Calculated properties

HSE06 on r2SCAN geometries run on a-InGaZnO₄ at a low density of 4.75 g/cm³, In atom (neighbours O at 2.10, 2.10, 2.22, 2.23, 2.23 and 2.24 Å; nearest metal Ga at 3.02 Å; 5.2 Å from the defect) at an O vacancy holding one H (charge 0; as H on metal; the missing O was bonded to 1 In, 1 Ga and 1 Zn; nearest metals In at 2.1 Å, Zn at 2.1 Å, Ga at 3.0 Å, Ga at 3.5 Å and Zn at 3.7 Å) (remark: not checked against measurements; a learned potential made the glass; this method's Ga and In couplings were 30 to 70% too small in two measured radicals; the isotropic part lacks core polarization; this form is never the stable one in HSE06) finished: isotropic hyperfine interaction with the indium-115 nucleus = 65.7 MHz, principal value of A(¹¹⁵In) with the smallest magnitude = 62.3 MHz, principal hyperfine parameter Aii of ¹¹⁵In (second largest in magnitude) = 62.9 MHz, principal hyperfine parameter Aii of ¹¹⁵In (largest in magnitude) = 71.8 MHz
HSE06 on r2SCAN geometries run on amorphous In-Ga oxide (In:Ga = 1:2), In atom (neighbours O at 2.02, 2.10, 2.10 and 2.55 Å; H at 1.84 Å; nearest metal Ga at 2.99 Å; 1.84 Å from the defect) at an O vacancy holding one H (charge 0; as H on metal; the missing O was bonded to 2 In and 2 Ga; nearest metals Ga at 1.8 Å, In at 2.0 Å, In at 2.3 Å, Ga at 2.5 Å and Ga at 3.7 Å) (remark: not checked against measurements; a learned potential made the glass; it may ionize in a larger cell; this method's Ga and In couplings were 30 to 70% too small in two measured radicals; the isotropic part lacks core polarization; this form is never the stable one in HSE06) finished: isotropic hyperfine interaction with the indium-115 nucleus = 258 MHz, principal value of A(¹¹⁵In) with the smallest magnitude = 236 MHz, principal hyperfine parameter Aii of ¹¹⁵In (second largest in magnitude) = 238 MHz, principal hyperfine parameter Aii of ¹¹⁵In (largest in magnitude) = 300 MHz
LAK on r2SCAN geometries run on amorphous In-Ga-Zn oxide (In:Ga:Zn = 2:1:1), In atom (neighbours O at 2.05, 2.09, 2.12, 2.19 and 2.34 Å; nearest metal Ga at 2.95 Å; 2.66 Å from the defect) at an O vacancy (charge +1; the missing O was bonded to 2 In, 1 Ga and 1 Zn; nearest metals Ga at 2.2 Å, Zn at 2.2 Å, In at 2.4 Å, In at 2.7 Å and In at 3.2 Å) (remark: not checked against measurements; a learned potential made the glass; the isotropic part lacks core polarization; this form is never the stable one in HSE06) finished: isotropic hyperfine interaction with the indium-115 nucleus = 230 MHz, principal value of A(¹¹⁵In) with the smallest magnitude = 212 MHz, principal hyperfine parameter Aii of ¹¹⁵In (second largest in magnitude) = 216 MHz, principal hyperfine parameter Aii of ¹¹⁵In (largest in magnitude) = 263 MHz
LAK on r2SCAN geometries run on In-Ga-Zn oxide (amorphous, 4:2:3 metal atomic ratio), In atom (neighbours O at 2.11, 2.12, 2.13, 2.18, 2.19 and 2.36 Å; nearest metal Zn at 3.12 Å; 7.28 Å from the defect) at an O vacancy holding one H (charge 0; as H on metal; the missing O was bonded to 1 In, 1 Ga and 1 Zn; nearest metals Ga at 2.1 Å, Zn at 2.2 Å, In at 2.5 Å, Zn at 3.0 Å and Zn at 3.5 Å) (remark: not checked against measurements; a learned potential made the glass; it may ionize in a larger cell; the isotropic part lacks core polarization; this form is never the stable one in HSE06) finished: isotropic hyperfine interaction with the indium-115 nucleus = 47.0 MHz, principal value of A(¹¹⁵In) with the smallest magnitude = 45.7 MHz, principal hyperfine parameter Aii of ¹¹⁵In (second largest in magnitude) = 45.7 MHz, principal hyperfine parameter Aii of ¹¹⁵In (largest in magnitude) = 49.5 MHz
r2SCAN run on amorphous In-Ga-Zn oxide (In:Ga:Zn = 1:4:1), In atom (neighbours O at 2.04, 2.07, 2.08 and 2.08 Å; nearest metal Ga at 3.37 Å; 4.01 Å from the defect) at an O vacancy with one H 2.2 Å away (charge 0; as H on metal; the missing O was bonded to 3 Ga; the metals nearest to the vacant site are Ga at 1.6 Å, Ga at 1.7 Å, Ga at 2.4 Å, Ga at 3.7 Å and Ga at 3.7 Å) (remark: not checked against measurements; a learned potential made the glass; this method's Ga and In couplings were 30 to 70% too small in two measured radicals; the isotropic part lacks core polarization; this form is never the stable one in HSE06) finished: isotropic hyperfine interaction with the indium-115 nucleus = 15.5 MHz, principal value of A(¹¹⁵In) with the smallest magnitude = 15.2 MHz, principal hyperfine parameter Aii of ¹¹⁵In (second largest in magnitude) = 15.4 MHz, principal hyperfine parameter Aii of ¹¹⁵In (largest in magnitude) = 15.8 MHz
HSE06 on r2SCAN geometries run on In-Ga-Zn oxide (amorphous, 1:2:1 metal atomic ratio), In atom (neighbours O at 2.11, 2.12, 2.17, 2.24 and 2.44 Å; nearest metal Ga at 3.10 Å; 2.47 Å from the defect) at an O vacancy with one H 3.4 Å away (charge 0; as H on metal; the missing O was bonded to 1 In, 2 Ga and 1 Zn; the metals nearest to the vacant site are In at 1.8 Å, Zn at 2.0 Å, Ga at 2.5 Å, Ga at 3.2 Å and Ga at 3.3 Å) (remark: not checked against measurements; a learned potential made the glass; this method's Ga and In couplings were 30 to 70% too small in two measured radicals; the isotropic part lacks core polarization; this form is never the stable one in HSE06) finished: isotropic hyperfine interaction with the indium-115 nucleus = 41.4 MHz, principal value of A(¹¹⁵In) with the smallest magnitude = 40.1 MHz, principal hyperfine parameter Aii of ¹¹⁵In (second largest in magnitude) = 40.3 MHz, principal hyperfine parameter Aii of ¹¹⁵In (largest in magnitude) = 44.0 MHz
LAK on r2SCAN geometries run on In-Ga-Zn oxide (amorphous, 2:3:1 metal atomic ratio), In atom (neighbours O at 2.05, 2.10, 2.14, 2.40 and 2.49 Å; nearest metal Ga at 3.15 Å; 2.13 Å from the defect) at an O vacancy holding one H (charge 0; as H on metal; the missing O was bonded to 2 In and 2 Ga; nearest metals Ga at 2.0 Å, In at 2.1 Å, Ga at 2.2 Å, In at 2.2 Å and Zn at 3.4 Å) (remark: not checked against measurements; a learned potential made the glass; it may ionize in a larger cell; the isotropic part lacks core polarization; this form is never the stable one in HSE06) finished: isotropic hyperfine interaction with the indium-115 nucleus = 607 MHz, principal value of A(¹¹⁵In) with the smallest magnitude = 593 MHz, principal hyperfine parameter Aii of ¹¹⁵In (second largest in magnitude) = 595 MHz, principal hyperfine parameter Aii of ¹¹⁵In (largest in magnitude) = 632 MHz
r2SCAN run on amorphous In-Ga-Zn oxide (In:Ga:Zn = 1:1:2), In atom (neighbours O at 2.06, 2.13, 2.15 and 2.23 Å; H at 1.93 Å; nearest metal Zn at 3.03 Å; 1.93 Å from the defect) at an O vacancy holding one H (charge 0; as H on metal; the missing O was bonded to 2 In and 2 Zn; nearest metals In at 2.0 Å, Zn at 2.1 Å, In at 2.2 Å, Zn at 2.2 Å and Zn at 3.5 Å) (remark: not checked against measurements; a learned potential made the glass; this method's Ga and In couplings were 30 to 70% too small in two measured radicals; the isotropic part lacks core polarization; this form is never the stable one in HSE06) finished: isotropic hyperfine interaction with the indium-115 nucleus = 248 MHz, principal value of A(¹¹⁵In) with the smallest magnitude = 234 MHz, principal hyperfine parameter Aii of ¹¹⁵In (second largest in magnitude) = 236 MHz, principal hyperfine parameter Aii of ¹¹⁵In (largest in magnitude) = 273 MHz
HSE06 on r2SCAN geometries run on In-Ga-Zn oxide (amorphous, 5:1:3 metal atomic ratio), In atom (neighbours O at 2.07, 2.10, 2.12, 2.15 and 2.29 Å; nearest metal In at 3.21 Å; 3.31 Å from the defect) at an O vacancy with one H 2.4 Å away (charge 0; as H on metal; the missing O was bonded to 2 In, 1 Ga and 1 Zn; the metals nearest to the vacant site are In at 2.0 Å, In at 2.0 Å, In at 2.6 Å, In at 3.3 Å and Ga at 3.5 Å) (remark: not checked against measurements; a learned potential made the glass; the structure isn't a minimum in HSE06; it may ionize in a larger cell; this method's Ga and In couplings were 30 to 70% too small in two measured radicals; the isotropic part lacks core polarization; this form is never the stable one in HSE06) finished: isotropic hyperfine interaction with the indium-115 nucleus = 163 MHz, principal value of A(¹¹⁵In) with the smallest magnitude = 161 MHz, principal hyperfine parameter Aii of ¹¹⁵In (second largest in magnitude) = 162 MHz, principal hyperfine parameter Aii of ¹¹⁵In (largest in magnitude) = 167 MHz
LAK on r2SCAN geometries run on amorphous In-Zn-O with In:Zn = 2:1, In atom (neighbours O at 2.11, 2.13, 2.14, 2.14 and 2.18 Å; nearest metal Zn at 3.14 Å; 4.79 Å from the defect) at an O vacancy holding one H (charge 0; as H on metal; the missing O was bonded to 2 In and 1 Zn; nearest metals In at 2.1 Å, In at 2.2 Å, Zn at 2.8 Å, In at 3.5 Å and Zn at 3.7 Å) (remark: not checked against measurements; a learned potential made the glass; it may ionize in a larger cell; the isotropic part lacks core polarization; this form is never the stable one in HSE06) finished: isotropic hyperfine interaction with the indium-115 nucleus = 72.5 MHz, principal value of A(¹¹⁵In) with the smallest magnitude = 71.8 MHz, principal hyperfine parameter Aii of ¹¹⁵In (second largest in magnitude) = 72.2 MHz, principal hyperfine parameter Aii of ¹¹⁵In (largest in magnitude) = 73.4 MHz